formula & space group & system & method & remark & result \\
\hline
HfO$_{2}$ in non-crystalline form & - & one N2 molecule, site of lowest insertion energy in one supercell, nearest atom of the unperturbed glass 2.47 Å from its center, tightest contact N–O 2.50 Å & PBE0-D3(BJ) on r2SCAN+rVV10 geometries & not checked against measurements; a learned potential made the glass; for the intact gas, which may also react with the glass & E$_{sol}$ (vs. free gas, < 0 if bound) 0.60 eV \\
reaction CHF$_{2}$CHF(g) + e⁻ → CHF$_{2}$CF⁺(g) + H⁻(g) + e⁻ & - & parent molecule: 1,2,2-trifluoroethyl radical & B2GP-PLYP-D3(BJ)//ωB97X-D3(BJ) & not checked against measurements & minimum energy thermochemically required for the reaction at 0 K 13.56 eV \\
clean rutile-type SnO$_{2}$(110) & - & etch step HBr(g) → Br (on 1 Sn) + H (on 1 O) (HBr splitting its H-Br bond, starting over Sn and O), cell area 1.29 nm² & HSE06-D3(BJ)//r2SCAN+rVV10 & sensitive to the slab's thickness & calculated initial thin-slab band gap including surface states 2.39 eV; E$_{HOMO}$ (slab, before reaction, vs. vacuum) -8.66 eV; slab LUMO energy vs. vacuum before the reaction step -6.28 eV; calculated electronic gap of the thin slab model with surface-bound products, counting surface states 2.25 eV \\
3R-MoS$_{2}$ & - & Ru at the Mo position, growth conditions chosen to minimise the dopant's formation energy, chemical potentials of -2.21 eV (Ru) and -2.97 eV (Mo) referenced to the elements & r2SCAN+rVV10 with HSE06 band edges & a lower state may be missing; not checked against measurements & E$_{f}$(q = -1, E$_{F}$ = E$_{VBM}$) 3.48 eV; E$_{f}$(q = -2, E$_{F}$ = E$_{VBM}$) 5.17 eV \\
tungsten at the coincidence-lattice interface of molybdenum (110) with the titanium-terminated (111) face of TiN & - & most energetically favourable site, 1 impurity atom per 0.98 nm², cell matching 14:13, misorientation 0.8°, strain on TiN 0.2%/-2.7% & r2SCAN meta-GGA & an idealized interface, with no sites tried inside the TiN & minimum W-Mo distance from the solute 2.67 angstrom; W solute charge from Bader analysis -0.15 e; on-site moment of the W solute by Hirshfeld population analysis 0.00 Bohr magnetons; Voronoi volume of the W solute 15.6 Å^3 \\
GaN & - & defect pair of O at the N position and B at the Ga position, charge +1, atom: N with 1 B at 1.53 Å and 3 Ga at 2.03 Å, 1.5 Å from the defect & PBEsol ΔSCF on r2SCAN geometries & such values missed their lab check & ΔBE(N 1s) vs. defect-free bulk 0.85 eV \\
hydrogen-terminated silicon (100)-(2×1) with one hydrogen atom at each end of every dimer & - & band of the bend of SiH bonded to three Si (16 modes per cell), 1.2 nm² surface cell & rev-vdW-DF2 & not checked against measurements & integrated IR absorption intensity per cell, polarised along the surface normal 1.6 km/mol \\
amorphous In-Zn oxide (In:Zn = 1:3) & - & Zn atom (bonded to 4 O; 3.41 Å from the defect) at an O vacancy holding two H (charge +2; as one H on metal and a hydroxyl; the missing O was bonded to 1 In and 3 Zn; nearest metals Zn at 1.9 Å, Zn at 1.9 Å, In at 2.4 Å, Zn at 2.5 Å and Zn at 3.0 Å) & r2SCAN meta-GGA & not checked against measurements; a learned potential made the glass; without the cell's charged background, about 0.2 eV higher per unit of positive charge; with the core hole its sign may differ & initial-state contribution to the Zn 1s binding energy shift from the average over Zn atoms in the defect-free film -0.08 eV; ΔE$_{B}$(Zn 1s, initial state) with respect to the same site in the defect-free cell -0.05 eV \\
methylated amorphous SiO2 (a model of SiOCH), with 2.8 Si-CH3 and 1.4 OH per nm² & - & trichloro(cyclopentadienyl)hafnium adsorbed, 1.45 nm² cell, gas at 10 Pa & transition-state theory on optB88-vdW//r2SCAN+rVV10 & not checked against measurements; one patch of a glass that a learned potential made; the slab may have a lower form & log10(equilibrium coverage) of the molecularly adsorbed species at 250 °C, as a fraction of sites and with reactions neglected -7.2 \\
elementary step HCl* → Cl* + H* on N/Rh(111) (N precoverage 6.0 nm⁻²) & - & supercell area of 1.01 nm² & rev-vdW-DF2 & the layer has a lower arrangement that the search missed; the layer rearranges into a lower form than its reference & breaking Cl-H bond distance at the TS 1.59 angstrom; absolute value of the transition-state imaginary frequency, frozen slab 397 cm-1; Bader charge on the adsorbate in the transition state (net) -0.11 e; zero-point vibrational energy correction to the forward reaction barrier -0.12 eV \\
am-InGaZnO$_{4}$ & - & O atom (bonded to 2 Ga and 1 Zn; to 1 In, 2 Ga and 1 Zn without the defect; 3.83 Å from the defect) at interstitial H (charge -1; as a hydroxyl; nearest metals Ga at 2.4 Å, Ga at 2.5 Å, Zn at 2.8 Å, Ga at 2.9 Å and Ga at 3.1 Å) & r2SCAN meta-GGA & such values missed their lab check; a learned potential made the glass; metals trap two of the electrons, and in HSE06 such forms are almost never as stable as charge +1 & oxygen-17 quadrupolar coupling C_Q 5.10 MHz; electric-field-gradient (EFG) asymmetry η 0.41 \\
Mo(110), with half a layer of O in threefold hollows (2×1) & - & C atom (bonded to 2 O and C) of intact adsorbed acetic acid, coverage 0.89 per nm² & RPBE ΔSCF on r2SCAN+rVV10 geometries & not checked against measurements & binding-energy shift ΔE$_{B}$ of the C 1s level from that of C bound to 2 O and one C in gaseous AcOH after addition of the adsorbate-free surface's work function φ -2.64 eV \\
polar orthorhombic (Pca21) Hf$_{0.5}$Zr$_{0.5}$O$_{2}$ with Gd on 6.25% of the cation sites and F on 3.12% of the anion sites & - & unstressed, disorder represented by a single Hf$_{15}$Zr$_{15}$Gd$_{2}$O$_{62}$F$_{2}$ quasirandom cell & DFT (PBEsol) & not checked against measurements & a 5.265 angstrom; lattice constant b 5.057 angstrom; c-axis lattice parameter 5.086 angstrom \\
MoSi$_{2}$ & No. 139 & freestanding 0.68 nm (110) film, slab of 3 atomic layers, ordered H adlayer (5.6 atoms/nm²) on the top surface, 300 K, transport along [1$\bar{1}$0] & PBEsol on rescaled r2SCAN geometries & not checked against measurements & ballistic Landauer conductance per width 3.34 G₀/nm; ballistic conductance per unit area 0.381 ×10¹⁵ S/m²; bulk-normalized ballistic conductance per area 3.13; σ/σ$_{bulk}$ (same constant τ) 2.09; ballistic conductance normalized to the clean-film value in the same crystallographic direction 0.586 \\
equilibrium in water between reactants [AsO$_{2}$(OH)$_{2}$]⁻ + C$_{4}$H$_{6}$O$_{6}$ and products [As(C$_{4}$H$_{3}$O$_{6}$)(OH)$_{3}$]⁻ + H$_{2}$O & - & ligand, in any protonation state: L-tartrate & ωB97M-V/SMD//B3LYP-D4 with 12 explicit outer waters plus a DLPNO-CCSD(T) correction found without them & not checked against measurements, and ωB97M-V/SMD's mean absolute error on binding constants is 1.8 log units & log K at 25 °C -5.3 \\
first transition state in the aqueous cleavage of the Si-O bond of SiF3-OSi(OH)3 (a cluster model of SiO2) by NH2OH (by its O) & - & 3 further explicit waters, etchant at 1 mol/L, associative path; at this point: Si-O forms and H transfer & B3LYP-D4/C-PCM & - & Si–O distance to the leaving group 1.595 angstrom; imaginary-mode frequency ν$_{i}$ (magnitude) 156 cm-1; Si-O distance (forming bond) 2.211 angstrom; bond angle between the attacking and departing groups 88 deg \\
clean W(110) surface & - & reaction [S]* + HfCp(NMe2)3 → NMe2* + [S]Hf(C5H5)(NMe2)2* (HfCp(NMe2)3 = (cyclopentadienyl)tris(dimethylamido)hafnium) at a full inhibitor layer of butanethiol (bound by BuSH → C4H9* + S* + ½ H2; 2.7 per nm²), 1.48 nm² periodic slab, gas held at 10 Pa & transition-state theory on r2SCAN+rVV10 & not checked against measurements; from a constrained structure, not a true saddle; the product can fall back, so it assumes a further step that takes 1 s; with estimated vibrations & log10(r$_{net}$ / s⁻¹) per site at 150 °C, competing reactions neglected -26.7; log10(r$_{net}$ / s⁻¹) per site at 250 °C, competing reactions neglected -25.5; log10(r$_{net}$ / s⁻¹) per site at 350 °C, competing reactions neglected -24.6 \\
beta-Ga$_{2}$O$_{3}$ (C2/m) containing 3.2×10²¹ fluorine atoms per cubic centimeter in place of 5.56% of its oxygen atoms & - & uncharged dopants in a regular array, each next to 3 gallium atoms (1 in tetrahedral positions), r2SCAN lattice as before doping, mirror-only site symmetry, SOC ignored & LAK on r2SCAN geometries & not checked against measurements; another form is close in energy, and other methods may prefer it & ratio of free-electron concentration to dopant concentration 1 \\
beta-Si$_{3}$N$_{4}$ & No. 176 & As at the Si position, spin state with total moment 1 μB for defect charge -2 and 0 μB for defect charge -3 & r2SCAN meta-GGA & it has rearranged away from the named sites; one charge is never the lowest (negative U); such values missed their lab check & FWHM at 0 K of the luminescence from hole capture by a centre of charge -3 0.56 eV \\
clean TiN(100) & - & reaction Mo(PhEt)2 → Mo(PhEt)* + PhEt* (Mo(PhEt)2 = bis(ethylbenzene)molybdenum) at a full inhibitor layer of bis(dimethylamino)dimethylsilane (bound by SiMe2(NMe2)2 → SiC4H12N* + C2H6N*; 1.1 per nm²), surface cell area 1.78 nm² & rev-vdW-DF2//r2SCAN+rVV10 & not checked against measurements; a structure isn't fully relaxed; from a constrained structure, not a true saddle & transition-state level, with the zero of energy at the separated reactants 4.03 eV; inhibitor-induced shift in transition-state energy (inhibited minus uninhibited surface, each at its best site) 3.82 eV \\
4H-SiC & - & defect pair of O in an interstitial position and a vacant Si site, 4H polytype, charge -1, spin 1/2, on the hexagonal site of Si, about Cs symmetry, nucleus: C with 3 Si at 1.79 Å, 3.45 Å from the atom with the most spin & DD-PBE0 on HSE06 geometries & - & ¹³C isotropic hyperfine parameter a$_{iso}$ 38.9 MHz; ¹³C anisotropic hyperfine parameter b (A∥ = a + 2b) 8.08 MHz; Voronoi atomic spin population ρ 0.088 electrons \\
Ru & No. 194 & adsorbed Cl* on the (0001) facet, fcc-hollow Cl midway across the terrace with 3 bonds to terrace Ru, line density 1 Cl per 8.1 Å of step, close-packed B step (triangular riser), non-reconstructed (01$\bar{1}$9) vicinal face, A-B step alternation, 10.5 Å mean terrace width & DFT (PBEsol) & - & perpendicular distance d$_{⊥}$ above the bulk-terminated terrace 1.83 angstrom; nearest Cl–Ru separation 2.43 angstrom \\
Si$_{52}$N$_{56}$H$_{16}$ supercell representing Si-rich amorphous SiN:H with 13 at% H & - & reaction Si-N + NH3 → Si-NH2 + H-N of one molecule with one Si-N bond, one typical site, r(Si–N) = 1.71 Å, CN of attacked Si = 1 H + 3 N, CN of leaving N = 3 Si, θ(Si–N–Si) = 115°, 118° from the reacting bond & r2SCAN on r2SCAN+rVV10 geometries & barely checked against measurements; the glass is a bond-switching model; other bonds change too; probably about 0.2 eV too low, to judge by coupled cluster on molecules; includes the molecule's move from another atom, where it may react more easily; the attacked bond doesn't fully break & barrier height from the molecule's lowest-energy configuration adjacent to the bond 2.37 eV \\
self-trapped holes (peroxide, charge state +2) in amorphous In-Ga-O (In:Ga = 3:1) & - & no more than a few Å from an O site at the VB top that originally had one Ga–O bond of 1.81 Å and In–O bonds of 2.08 and 2.09 Å, Fermi level at E$_{c}$, defect-free film taken as zero & r2SCAN meta-GGA & a learned potential made the glass; not checked against measurements, and a related check on crystals missed; one site in one model & defect formation energy, q = +2 2.40 eV \\